Formula & System & Method & Remark & Result \\
\hline
the reaction SiH2Cl2* → SiH2Cl* + Cl* on Mo(111) & - & optB88-vdW//rev-vdW-DF2 & not checked against measurements & ΔE_rxn (species adsorbed separately) -2.05 eV \\
reaction dmbd* + O* → CH3C(CH)C(CH2)CH3* + OH* on Ru(10-15) & dmbd: 2,3-dimethylbutadiene & optB88-vdW//rev-vdW-DF2 & not checked against measurements & ΔE_rxn (species adsorbed separately) 0.73 eV \\
reaction Ir(Me-amd)(CO)2* → Ir(CH3NC(CH3)NCH2)(CO)2* + H* on Ir(111) & Me-amd: N,N'-dimethylacetamidinate & r2SCAN+rVV10//rev-vdW-DF2 & this method puts whole depositions too far uphill & ΔE_rxn (species adsorbed separately) -0.49 eV \\
a-SiO2 slab with 4.1 surface OH per nm² & reaction [C2H2N3]* + HfCp(NMe2)3 → NMe2* + [C2H2N3]Hf(C5H5)(NMe2)2 (HfCp(NMe2)3 = (cyclopentadienyl)tris(dimethylamido)hafnium) at a full inhibitor layer of 1,2,4-triazole (bound by triazole + OH* → C2H2N3* + H2O; 3.4 per nm²), less one molecule per cell,, supercell area of 1.45 nm² & optB88-vdW//r2SCAN+rVV10 & not checked against measurements; one patch of a glass that a learned potential made; the slab has a lower form & net reaction energy with reactants and products at infinite separation -0.68 eV \\